compound & system & method & remark & adsorption energy before reaction (negative if bound) [eV] & reaction energy (from the separated reactants to the separated products) [eV] & reaction energy (from the separated reactants to the adsorbed products, before desorption) [eV] & desorption energy of the gaseous product [eV] \\
\hline
Ge(100)-2×1 with the dangling bond of every dimer atom saturated by one H & etch step (*Ge)2(*GeH)Ge• + CH2F2(g) → (*Ge)2(*GeH)GeF + CH2F(g) (the dangling bond taking F from CH2F2), lateral cell size: 1.28 nm² & rev-vdW-DF2//r²SCAN+rVV10 & not checked against measurements & -0.20 & 0.48 & 0.26 & 0.23 \\